* cadmium titanium tin oxide (Cd2TiSnO6) in R3, rhombohedral, gallium atom occupying a tin lattice site (GaSn), site fraction 1/4: DFT (PBEsol) cell spin magnetic moment 0.916 Bohr magnetons, largest local spin magnetic moment μ_spin 0.071 Bohr magnetons
* ordered In0.5Ga0.5S in R3m, rhombohedral, antimony atom occupying a sulfur lattice site (SbS) (next to 3 Ga), x_Sb = 12.5%: PBE+D3(BJ) unit-cell edge length a 3.823 Å, lattice constant c 23.17 Å, average bond length at the dopant site (3 nearest neighbors) 2.598 Å, change in cell volume per atom 3.402 %
* Sb2SSeTe in R3m, sheet, 1 layer: PBE+D3(BJ) average nearest-neighbor distance ⟨dNN⟩ 2.854 Å, separation of the outermost nuclei along the surface normal 6.877 Å, unit-cell edge length a 4.037 Å
* corundum-type O3Ti2(0001) surface, 6.9 Å thick layer: WC theoretical energy gap 0.0 eV; vs experiment: bulk O3Ti2 (corundum, R-3c): band gap 0.2 eV (approximate, semiconducting phase below 390 K)
* spinel In2MgO4 in Fd-3m, cubic, neutral hydrogen interstitial (H_i), 28-atom host supercell: r2SCAN meta-GGA greatest distance moved by any host atom 0.379 Å
* Fe-Pt-Ni compound FePtNi6 in Fm-3m, cubic: DFT (PBE) (remark: doubtful: it includes the strain energy of another functional's geometry) formation energy 0.0 eV/atom
* 2H-SiC in P63mc: DFT (PBEsol) theoretical Eg^dir 3.848 eV; vs experiment: SiC (3C, F-43m): smallest direct gap 6.0 eV (298 K)
* rock-salt CdO(001) surface, 18.8 Å thick layer: PET-OMAD-S (machine-learned potential) surface energy per unit area 0.6 J m⁻²; vs experiment: CdO (Fm-3m): mean surface energy 0.5 J/m² (rough surface enthalpy from heat of dissolution of powder, heat of solution calorimetry)
* O4SbV in I-4m2, tetragonal: optB88-vdW (remark: not the ground state) magnetic moment 0.3 μB/atom
* ordered Hf0.5Ti0.5O2 in I-4m2, tetragonal: DFT (PBE) unit-cell edge length a 3.911 Å, lattice constant c 10.15 Å, ρ 6.213 g/cc, average nearest-neighbor distance ⟨dNN⟩ 1.997 Å, average distance from Ti to its 6 nearest neighbors 1.992 Å; vs experiment: Hf0.5Ti0.5O2 (Pbcn): density 7.21 g/cm³
* ordered Cd0.5Hg0.5Se in P3m1, trigonal: r2SCAN meta-GGA (remark: doubtful: so small a gap may close between the k-points) theoretical energy gap 0.0 eV
* indium oxide (In2O3) in P3_121, trigonal, (0001)-oriented surface, 9.8 Å thick layer: DFT (PBEsol) ionization potential (IP) 6.9 eV; vs experiment: In2O3 (Ia-3): ionisation energy 8.15 eV
* Al2NP in P3m1, Ge substituting for N, 1 in 9: DFT-LDA unit-cell edge length a 3.469 Å, lattice constant c 5.853 Å, average bond length at the dopant site (4 nearest neighbors) 2.364 Å, change in cell volume per atom 3.820 %
* CdZn4Se5 in R3m, (11-20) surface, 8.2 Å film: rev-vdW-DF2 ionization potential (IP) 5.9 eV
* In2NP in R3m, (11-20) surface, 7.6 Å film: DFT (PBE) ionization potential (IP) 5.1 eV
* Fe-Co-Pt compound Fe2Co3Pt3 in P-4m2, tetragonal: DFT (PBEsol) unit-cell edge length a 3.690 Å, lattice constant c 7.384 Å